Simulation summary

1. tetragonal beryllium copper iodide (BeCu₂I₄) [I4̄2m], neutral native I interstitial, 35-atom cell: r2SCAN+D3(BJ) calculated widest gap near the Fermi level 2.184 eV, calculated gap between filled and empty levels 0.208 eV